Task: estimate the r²SCAN result for tetragonal Mo2B (I4/mcm).
Answer: 11 component of the elastic stiffness tensor in Voigt notation 505 GPa, 12 component of the elastic stiffness tensor in Voigt notation 193 GPa, 13 component of the elastic stiffness tensor in Voigt notation 216 GPa, 33 component of the elastic stiffness tensor in Voigt notation 488 GPa, 44 component of the elastic stiffness tensor in Voigt notation 162 GPa and 66 component of the elastic stiffness tensor in Voigt notation 174 GPa

Q: What does r²SCAN give for Cu2Y8S (C2/m)?
A: The volume per atom is 27 Å^3/atom.

Q: What does r2SCAN+rVV10 give for Fr2Ag2TiS4 (P42/mcm)?
A: The Ag 4d orbital occupancy per atom is 9.8, the occupied Ag 4d band centre relative to the VBM is -3.58 eV, the Ti 3d orbital occupancy per atom is 2.8, the occupied Ti 3d band centre relative to the VBM is -2.57 eV, the S 3p orbital occupancy per atom is 4.9 and the occupied S 3p band centre relative to the VBM is -2.54 eV.

Task: estimate the r2SCAN shifted to the HSE06 gap result for Li3GaGeO5 (Pna21).
Answer: direct optical absorption onset E_onset at 1 μm⁻¹ 5.34 eV, calculated absorption edge offset above Eg 0.05 eV, direct optical absorption onset E_onset at 10 μm⁻¹ 6.15 eV, coefficient of direct absorption for 589 nm light 0.00 per μm and theoretical maximum power conversion efficiency of a 0.5 μm thick solar cell from direct absorption 0.0 %

Q: What does r²SCAN give for Pt4MgP6 (C2/c)?
A: The ωp is 1.12 eV, the root-mean-square Fermi velocity is 3.12 ×10⁵ m/s, the figure of merit ρ0λ is 126 ×10⁻¹⁶ Ω m², the minimum unscreened plasma frequency is 0.90 eV, the max. plasma freq. is 1.22 eV and the ρ0λ along the best axis is 107 ×10⁻¹⁶ Ω m².

Task: estimate the r²SCAN result for In7ZnAg4 (P-3m1).
Answer: Ag 4d partial density of states at the Fermi level per eV per Ag atom 0.052, Zn 3d partial density of states at the Fermi level per eV per Zn atom 0.008, In 5s partial density of states at the Fermi level per eV per In atom 0.11 and In 5p partial density of states at the Fermi level per eV per In atom 0.37

Task: estimate the r2SCAN+U result for V3CrMg2O8 (R-3).
Answer: volume per atom 11 Å^3/atom

Task: estimate the r²SCAN result for C14 Laves phase Ru2Sm.
Answer: total magnetization excluding 4f moments 0.00 μB per formula unit

Task: estimate the r2SCAN shifted to the HSE06 gap result for Ruddlesden–Popper Ti3Gd2Na2O10.
Answer: direct optical absorption onset E_onset at 1 μm⁻¹ 4.55 eV, calculated absorption edge offset above Eg 0.88 eV, direct optical absorption onset E_onset at 10 μm⁻¹ 4.79 eV, coefficient of direct absorption for 589 nm light 0.00 per μm and theoretical maximum power conversion efficiency of a 0.5 μm thick solar cell from direct absorption 0.0 %

Task: estimate the r²SCAN result for Ga2AgMg6 (C2/m).
Answer: mean Mg Bader volume 10.3 Å³, mean Ag Bader volume 32.7 Å³ and mean Ga Bader volume 40.9 Å³

Q: What does r2SCAN+U give for IrNiAcO6 (P312)?
A: The Vzz at the Ni nucleus is 6.28 ×10²¹ V/m², the asymmetry parameter of the electric field gradient at Ni is 0.09, the absolute value of the nuclear quadrupole coupling constant of nickel is 24.6 MHz, the highest ν_NQR(Ni) is 12.3 MHz, the Vzz at the Ac nucleus is -27.5 ×10²¹ V/m² and the asymmetry parameter of the electric field gradient at Ac is 0.01.

Q: What does r²SCAN give for In3Ga2Sn2 (C2/m)?
A: The Vzz at the Ga nucleus is -6.64 ×10²¹ V/m², the asymmetry parameter of the electric field gradient at Ga is 0.31, the absolute value of the nuclear quadrupole coupling constant of gallium is 27.4 MHz, the highest ν_NQR(Ga) is 13.9 MHz, the Vzz at the Sn nucleus is 5.47 ×10²¹ V/m² and the asymmetry parameter of the electric field gradient at Sn is 0.81.

Task: estimate the r2SCAN+U+rVV10 result for NiO2 (P6_3/mmc).
Answer: absolute value of the nuclear quadrupole coupling constant of oxygen 2.47 MHz and highest ν_NQR(O) 0.742 MHz

Task: estimate the r²SCAN result for Ti3VRh2 (P4/mmm).
Answer: volume per atom 15 Å^3/atom

Task: estimate the r²SCAN result for ScRuPtSn (I-4m2).
Answer: ΔEf -0.8 eV/atom

Q: What does r2SCAN+rVV10 give for IrF5 (C2/c)?
A: The energy separation to the next valence band of the same spin is 0.00 eV.

Q: What does r²SCAN give for TaRu2 (Cmmm)?
A: The ωp is 6.31 eV, the root-mean-square Fermi velocity is 4.88 ×10⁵ m/s, the figure of merit ρ0λ is 6.62 ×10⁻¹⁶ Ω m², the minimum unscreened plasma frequency is 4.54 eV, the max. plasma freq. is 7.06 eV and the ρ0λ along the best axis is 5.17 ×10⁻¹⁶ Ω m².

Task: estimate the r2SCAN+rVV10 result for GaLaTe2 (P2_1/m).
Answer: density of states effective mass for electrons 1.0 m_0, effective density of states in the conduction band at 300 K 2.5e+19 per cm³, spacing of the two lowest CBs 0.30 eV, hole mass 0.33 m_0, effective hole mass for density of states calculations 0.62 m_0 and effective density of states at the valence band edge at 300 K 1.2e+19 per cm³

Q: What does HSE give for Mo12Hf3PbK10O48 (R-3)?
A: The calculated energy gap is 4.1 eV.

Q: What does r²SCAN give for Pt2CoNb (Pmmn)?
A: The bulk modulus is 243 GPa.

Q: What does r²SCAN give for α-Mg2P2O7?
A: The 46 component of the elastic stiffness tensor in Voigt notation is -23.4 GPa.

Q: What does r²SCAN give for PtNi5Co2 (Immm)?
A: The magnitude of ms(Co) with SOC is 2.05 μB, the magnitude of ms(Ni) with SOC is 0.82 μB, the magnitude of ms(Pt) with SOC is 0.29 μB and the net spin magnetic moment including spin–orbit interaction is 7.88 μB per formula unit.

Q: What does r²SCAN give for In5PtPdCa (Imm2)?
A: The ρλ along the worst axis is 22.6 ×10⁻¹⁶ Ω m².

Q: What does r2SCAN+rVV10 give for C15H7NO3S (P-1)?
A: The shortest C–H distance is 1.07 Å, the C–C nearest-neighbor distance is 1.21 Å, the shortest C–O distance is 1.23 Å, the shortest O–N distance is 1.23 Å and the shortest C–S distance is 1.72 Å.